Simulation summary

With AMSET without the carriers' screening of phonons (r2SCAN's bands fitted to HSE06's, with spin-orbit coupling), we obtain for In6MoO12 [R-3] (temperature: 900, bands: hse06, carriers: electrons, doping: 19) an AMSET-predicted Seebeck coefficient α at 900 K for 10¹⁹ cm⁻³ electron doping of -586 uV/K, a (S²σ)_max (n-type, T = 900 K, AMSET) of 0.9 μW/(cm K²), a maximum n-type power factor along the best axis at 900 K (AMSET) of 1.0 μW/(cm K²), a best-to-worst-axis S²σ ratio at 900 K from AMSET, at the electron concentration that maximizes the best-axis S²σ of 1.1 and a peak dimensionless figure of merit for electron carriers at 900 K with an assumed phonon thermal conductivity κph of 0.08.

Calculations on Be3 S2 Se1 [Imm2, #44] (temperature: 300) with Boltzmann equation in PET-MAD, on a structure that the potential relaxed and DFT didn't yield a mean LTC at 300 K (phonon Boltzmann equation, machine-learned force field) of 64.69 W/(m·K), a lattice thermal conductivity along the most conductive direction at 300 K from the Boltzmann transport equation with a machine-learned potential of 81.17 W/(m·K), a lowest principal lattice thermal conductivity (LTC) at 300 K from a phonon BTE calculation with a machine learning potential (MLP) of 55.86 W/(m·K), a κL,max/κL,min at 300 K (MLIP, BTE) of 1.45, a mean lattice contribution to the thermal conductivity at 300 K with all elements monoisotopic (Boltzmann equation, machine-learnt potential) of 80.73 W/(m·K) and a MLIP-BTE average phonon linewidth normalized by frequency at 300 K of 0.28 %.

Calculations on Ca2VO3 [P-3m1] with r2SCAN+U yield a ΔEf of -2.9 eV atom⁻¹.

With r2SCAN, quasi-harmonic to first order, we obtain for Ca1 O6 Pt3 [Immm, #71] a direction-averaged linear expansion coefficient αL(300 K) computed with the r2SCAN functional of 7.4 ppm/°C, a mean linear CTE (300–1000 K, r2SCAN) of 9.4 ppm/°C, an average Grüneisen parameter at 300 K (r2SCAN) of 1.56 and a constant-volume thermal pressure coefficient at 300 K from the r2SCAN functional of 4.35 MPa/K.